Calculated properties

Crystal	Symmetry	System	Functional	Work function [eV]
MoMnAs2 (molybdenum manganese arsenide)	No. 31	(0 0 1) slab, As-terminated, with Mn beneath	DFT (r2SCAN)	4.8
intermetallic CaPd2Al3 (0001)	No. 191	Ca2Al6-terminated, with CaPd6Al3 beneath	DFT (r2SCAN)	4.2
Ti3VC3	Cmcm	(110) surface, ending in V over TiC2	DFT (r2SCAN)	2.9
GeVTe3 (1 0 1)	No. 2	Te-terminated, with Ge beneath	r2SCAN+rVV10	5.0
trizinc diantimonide (Zn3Sb2)	No. 12	(1 0 0) slab, Zn-terminated, with ZnSb beneath	r2SCAN+rVV10	3.8
intermetallic PtCu3 (1 1 0)	No. 221	terminated by 2 Cu, with PtCu beneath	DFT (r2SCAN)	4.6
YGe (yttrium germanide)	No. 141	(1 0 1) slab, Y-terminated, with Ge and Y beneath	DFT (r2SCAN)	3.0
intermetallic TaW7 (1 0 0)	No. 123	TaW3-terminated, with 4 W beneath	DFT (r2SCAN)	4.8